Computed values

Task: estimate the r²SCAN result for an O atom (bonded to 3 Ga; 3.54 Å from the defect) at interstitial H (charge -1; as a hydroxyl; nearest metals Ga at 2.4 Å, Zn at 2.7 Å, In at 2.7 Å, In at 2.9 Å and Ga at 2.9 Å) in reduced-density amorphous InGaZnO₄ (ρ = 4.75 g cm⁻³) (remark: such values missed their lab check; a learned potential made the glass; it may ionize in a larger cell; metals trap two of the electrons, and in HSE06 such forms are almost never as stable as charge +1).
Answer: NQCC C_Q for ¹⁷O 5.53 MHz and quadrupolar asymmetry parameter ηQ 0.30

Q: What does r²SCAN give for an O atom (bonded to 1 Ga and 3 Zn at 1.83 to 2.19 Å) in In-Ga-Zn oxide (amorphous, 2:1:3 metal atomic ratio) (defect-free, melt-quenched sample 1) (remark: such values missed their lab check; a learned potential made the glass)?
A: The NQCC C_Q for ¹⁷O is -4.49 MHz and the quadrupolar asymmetry parameter ηQ is 0.52.

Q: What does r²SCAN give for an O atom (bonded to 1 In, 1 Ga and 2 Zn at 1.85 to 2.25 Å) in In-Ga-Zn oxide (amorphous, 3:1:2 metal atomic ratio) (defect-free, melt-quenched sample 3) (remark: such values missed their lab check; a learned potential made the glass)?
A: The NQCC C_Q for ¹⁷O is -2.77 MHz and the quadrupolar asymmetry parameter ηQ is 0.46.

Q: What does HSE06 on r2SCAN geometries give for an O atom (bonded to 3 In at 2.05 to 2.07 Å) in In-Ga-Zn oxide (amorphous, 10:1:1 metal atomic ratio) (defect-free, melt-quenched sample 3) (remark: such values missed their lab check; a learned potential made the glass)?
A: The NQCC C_Q for ¹⁷O is 5.99 MHz.

Q: What does LAK on r2SCAN geometries give for an O atom (bonded to 1 In and 3 Zn; 3.46 Å from the defect) at an O vacancy (charge 0; the missing O was bonded to 1 Ga and 2 Zn; nearest metals Zn at 1.5 Å, Ga at 1.6 Å, Zn at 1.8 Å, Zn at 3.4 Å and In at 3.6 Å) in In-Ga-Zn oxide (amorphous, 1:1:4 metal atomic ratio) (remark: such values missed their lab check; a learned potential made the glass)?
A: The NQCC C_Q for ¹⁷O is 2.23 MHz.

Task: estimate the r2SCAN with semicore states result for an O atom (bonded to 1 In, 1 Ga and 1 Zn at 1.87 to 2.10 Å) in amorphous In-Ga-Zn oxide (In:Ga:Zn = 1:3:2) (defect-free, quenched sample 3) (remark: such values missed their lab check; a learned potential made the glass).
Answer: NQCC C_Q for ¹⁷O 4.45 MHz

Task: estimate the r2SCAN with semicore states result for an O atom (bonded to 4 Zn at 1.84 to 2.08 Å) in amorphous Ga-Zn-O with Ga:Zn = 1:5 (defect-free, melt-quenched sample 2) (remark: such values missed their lab check; a learned potential made the glass).
Answer: NQCC C_Q for ¹⁷O 1.50 MHz

Task: estimate the r²SCAN result for an O atom (bonded to 3 In; 3.18 Å from the defect) at an O vacancy (charge +2; the missing O was bonded to 2 In and 1 Ga; nearest metals In at 2.1 Å, In at 2.4 Å, Ga at 2.6 Å, Ga at 3.6 Å and In at 3.7 Å) in amorphous In-Ga oxide (In:Ga = 1:1) (remark: such values missed their lab check; a learned potential made the glass; includes a lasting rearrangement of the glass).
Answer: NQCC C_Q for ¹⁷O 4.84 MHz and quadrupolar asymmetry parameter ηQ 0.67

Task: estimate the HSE06 on r2SCAN geometries result for an O atom (bonded to 3 Ga; 2.70 Å from the defect) at an O vacancy (charge 0; the missing O was bonded to 3 Ga; nearest metals Ga at 1.1 Å, Ga at 1.7 Å, Ga at 2.6 Å, Ga at 3.1 Å and Ga at 3.5 Å) in Ga₂O₃ with an amorphous structure (remark: such values missed their lab check; a learned potential made the glass).
Answer: NQCC C_Q for ¹⁷O 5.92 MHz

Q: What does HSE06 on r2SCAN geometries give for an O atom (bonded to 1 In, 1 Ga and 1 Zn; 2.97 Å from the defect) at interstitial H (charge -1; as H on metal; nearest metals In at 1.8 Å, In at 1.9 Å, Zn at 2.2 Å, Zn at 2.9 Å and Zn at 3.2 Å) in In-Ga-Zn oxide (amorphous, 1:1:2 metal atomic ratio) (remark: such values missed their lab check; a learned potential made the glass; usually not the lowest form at this charge; includes a lasting rearrangement of the glass; the sign means little, as η is near 1)?
A: The NQCC C_Q for ¹⁷O is 3.73 MHz.

Q: What does LAK on r2SCAN geometries give for an O atom (neighbours In at 2.17 Å (which has 5 O), In at 2.22 Å (5 O), In at 2.28 Å (4 O), In at 2.32 Å (6 O); 3.64 Å from the defect) at an O vacancy (charge 0; the missing O was bonded to 3 In; nearest metals In at 1.5 Å, In at 1.8 Å, In at 3.0 Å, In at 3.6 Å and In at 3.7 Å) in In₂O₃ with an amorphous structure (remark: such values missed their lab check; a learned potential made the glass; the sign means little, as η is near 1)?
A: The NQCC C_Q for ¹⁷O is -1.19 MHz and the quadrupolar asymmetry parameter ηQ is 0.92.

Task: estimate the HSE06 on r2SCAN geometries result for an O atom (bonded to 3 Ga; 2.56 Å from the defect) at interstitial H (charge -1; as H on metal; nearest metals Zn at 1.7 Å, Ga at 1.7 Å, Ga at 3.1 Å, Ga at 3.4 Å and Zn at 3.5 Å) in In-Ga-Zn oxide (amorphous, 2:2:1 metal atomic ratio) (remark: such values missed their lab check; a learned potential made the glass; usually not the lowest form at this charge).
Answer: NQCC C_Q for ¹⁷O 6.73 MHz

Task: estimate the LAK on r2SCAN geometries result for an O atom (bonded to 3 In and 1 Zn; 3.35 Å from the defect) at an O vacancy holding one H (charge +1; as H on metal; the missing O was bonded to 1 In and 2 Ga; nearest metals Ga at 1.8 Å, In at 2.3 Å, Ga at 2.7 Å, In at 3.6 Å and In at 3.6 Å) in In-Ga-Zn oxide (amorphous, 4:1:1 metal atomic ratio) (remark: such values missed their lab check; a learned potential made the glass; the sign means little, as η is near 1).
Answer: NQCC C_Q for ¹⁷O 2.90 MHz